Computed values

## RbPt2S2 (space group P-6m2)
HSEsol results
theoretical energy band gap: 2.10 eV